MACE-MPA-0 (machine-learned potential) gives trigonal Au9Pt2Li (P-3m1, #164) a ΔH_f of -0.10 eV per atom.
vdW-DF3-opt2 predicts that tetragonal SnHfO4 (I-4m2, #119) ((110) plane strained biaxially by +1.6%, remaining dimensions unchanged) has a calculated minimum direct band gap of 2.898 eV.
r2SCAN gives rhombohedral Ca3Sb2S4Te2 (R-3m, #166) (remark: doubtful: it includes the strain energy of another functional's geometry) a ΔH_f of -1.39 eV per atom.
MN15 gives In2PSb (Cm) a calculated energy gap of 1.44 eV.